First-principles data

crystal, symmetry, case, method, remark, result
SrCa2SbN, P4/mmm, p-type carriers, HSE06 + spin-orbit coupling, -, thermopower S with 1e+18 carriers/cm³ at 900 K 492 uV/K; thermopower S with 1e+19 carriers/cm³ at 900 K 340 uV/K; thermopower S with 1e+20 carriers/cm³ at 900 K 165 uV/K; thermopower S with 1e+21 carriers/cm³ at 900 K 74 uV/K
Sr2B2S5, P1, -, r2SCAN, -, NLO coefficient d_powder 7.02 pm/V; maximum SHG coefficient d for parallel pump and harmonic polarizations 13.6 pm/V; Miller's rule coefficient Δ 0.276 pm/V
BiAsTe3, P21/m, -, r2SCAN + spin-orbit coupling, "The undoped crystal's own electrons and holes change the coefficient by 10 μV/K or more up to 10¹⁸ per cm³ at 300 K, up to 10²⁰ at 600 K and up to 10²⁰ at 900 K, and the second set's often at heavier doping and lower temperature too. Those values, of which some even have their sign reversed, hang on the gap, and on giving electrons and holes the same relaxation time. r2SCAN usually makes a gap too narrow. HSE06 gives these bands a gap of 0.40 eV", "σ/τ (no doping, third principal direction, T = 300 K) 0.012 ×10¹⁸ per Ω m s; σ/τ (no doping, third principal direction, T = 600 K) 0.50 ×10¹⁸ per Ω m s; σ/τ (no doping, third principal direction, T = 900 K) 2.0 ×10¹⁸ per Ω m s"
AcBr3 (actinium bromide), P6_3/m, p-type carriers, HSE06 + spin-orbit coupling, -, thermopower S with 1e+18 carriers/cm³ at 300 K 614 uV/K; thermopower S with 1e+19 carriers/cm³ at 300 K 416 uV/K; thermopower S with 1e+20 carriers/cm³ at 300 K 225 uV/K; thermopower S with 1e+21 carriers/cm³ at 300 K 75 uV/K
wurtzite-derived CdGeN2, -, -, r2SCAN, -, "largest thickness-shear coupling k² 4.2 %; largest thin-film piezoelectric coefficient e_31,f 0.87 C/m²; maximum harvesting FOM (e_31,f)²/(ε_0ε_r) 7.0 GPa"
SrS3 (strontium sulfide), P-42_1m, -, HSE06, -, clamped-ion dielectric permittivity ε(∞) 5.38; n 2.32; optical birefringence 0.145; normal-incidence reflectivity from ε_∞ 0.158; electronic dipole polarizability 12.8 Å³ per formula unit
Al5C3N, P6_3/mmc, at T = 300 K, r2SCAN, -, cutoff frequency for 50% of the phonon heat transport in 100 nm grains 211 cm^-1; cutoff frequency for 90% of the phonon heat transport in 100 nm grains 420 cm^-1
Ag2SnSiS4, Pmn2_1, p-type carriers, r2SCAN + spin-orbit coupling, -, thermopower S with 1e+18 carriers/cm³ at 300 K 610 uV/K; thermopower S with 1e+19 carriers/cm³ at 300 K 413 uV/K; thermopower S with 1e+20 carriers/cm³ at 300 K 222 uV/K; thermopower S with 1e+21 carriers/cm³ at 300 K 61 uV/K